DFT (r2SCAN) gives tungsten on the hafnium site (W_{Hf}) in monoclinic hafnia (P21/c) (in its lowest form at each charge) (remark: not checked against measurements) an Ω_rel at q = 0 of -2.4 Å3.
DFT (PBEsol) predicts that interstitial H in hcp Co (P63/mmc) (in the lowest form on its migration path) (remark: a rival form or path lies close; the same calculation in RPBE missed its lab check) has a V_rel of 1.7 Å3.
DFT (r2SCAN) predicts that an interstitial cobalt atom (Co_{i}) in diamond (carbon) (in the lowest form on its migration path) (remark: a rival form or path lies close; this method missed its lab check) has an Ω_rel at q = 0 of 16.3 Å3.
hybrid DFT (HSE06) gives a vacancy–hydrogen defect pair (Vac_{Al}–H_{i}) in alpha-aluminum oxide (R-3c) (in its lowest form at each charge) (remark: not checked against measurements) a relaxation volume for q = -1, E_F at the VBM of 3.8 Å3 and a relaxation volume in charge state -1 with the Fermi level at the conduction band minimum of -4.4 Å3.
DFT (PBEsol) predicts that sulfur on the molybdenum site (S_{Mo}) in C11b molybdenum disilicide (remark: not checked against measurements) has a V_rel of 6.5 Å3, a formation energy sensitivity to equibiaxial tensile strain in the (001) plane, ∂E_form/∂ε of -110 meV/% and a ∂E_form/∂ε for [100] uniaxial loading with free lateral relaxation, tensile strain positive of -41 meV/%.
DFT (r2SCAN) gives an interstitial yttrium atom (Y_{i}) in silicon (in its lowest form at each charge) (remark: the spin is unsure) a relaxation volume for q = +1, E_F at the VBM of 23.7 Å3, a relaxation volume in charge state +1 with the Fermi level at the conduction band minimum of 20.9 Å3, a change in formation energy per unit tensile biaxial strain in the (001) plane for charge state +1 with the Fermi level at the valence band maximum of -182 meV/%, a rate of change of the formation energy with uniaxial-stress tensile strain along [110], q = +1, Fermi energy at the valence band edge, lowest value over orientations of -94 meV/% and a maximum strain derivative of the defect formation energy over orientations, uniaxial tension along [110], charge state +1, Fermi level at the VBM of -76 meV/%.
hybrid DFT (HSE06) gives a nitrogen vacancy defect (Vac_{N}) in c-boron nitride (in its lowest form at each charge) (remark: not checked against measurements) a relaxation volume for q = -1, E_F at the VBM of -1.1 Å3, a relaxation volume in charge state -1 with the Fermi level at the conduction band minimum of -1.6 Å3, a minimum dE_f/dε over defect orientations for biaxial tensile strain in the (001) plane, q = -1, E_F at the VBM of -112 meV/%, a maximum dE_f/dε over defect orientations for biaxial tensile strain in the (001) plane, q = -1, E_F at the VBM of 357 meV/%, a rate of change of the formation energy with uniaxial-stress tensile strain along [110], q = -1, Fermi energy at the valence band edge, lowest value over orientations of -57 meV/% and a maximum strain derivative of the defect formation energy over orientations, uniaxial tension along [110], charge state -1, Fermi level at the VBM of 180 meV/%.
DFT (r2SCAN) predicts that a fluorine–vacancy defect pair (F_{O}–Vac_{O}) in magnesia (in the lowest form on its migration path) (remark: a rival form or path lies close; a doubtful electronic state; not checked against measurements) has a relaxation volume for q = +1, E_F at the VBM of 4.4 Å3 and a relaxation volume in charge state +1 with the Fermi level at the conduction band minimum of 14.2 Å3.
DFT (r2SCAN) gives Al vacancy in Zr4Al3 (P6/mmm) an Ω_rel (supercell size: 189 sites) of -3.2 Å3 and a distance from the vacancy to the nearest Al atom of 2.66 Å.
DFT (r2SCAN) predicts that a phosphorus–nitrogen defect pair (P_{N}–N_{i}) in gallium(III) nitride (in its lowest form at each charge) (remark: not checked against measurements) has an Ω_rel at q = 0 of 22.0 Å3, a slope of the defect formation energy versus biaxial strain in the (001) plane (tensile positive) for charge state 0 of -430 meV/%, a rate of change of the formation energy with uniaxial-stress tensile strain along [100], q = 0, lowest value over orientations of -178 meV/% and a strain derivative of the defect formation energy for uniaxial stress along [100] (tensile strain positive), charge state 0, maximum over defect orientations of -80 meV/%.
DFT (r2SCAN) gives O trapped at a vacancy of Nb in niobium trialuminide (I4/mmm) (O next to 4 Al) (remark: rough, from a coarse k-mesh) a V_rel of -1.8 Å3.
DFT (r2SCAN) gives an oxygen self-interstitial (O_{i}) in alpha-quartz silicon dioxide (in its lowest form at each charge) (remark: not checked against measurements) a relaxation volume for q = -1, E_F at the VBM of 9.0 Å3 and a relaxation volume in charge state -1 with the Fermi level at the conduction band minimum of -5.9 Å3.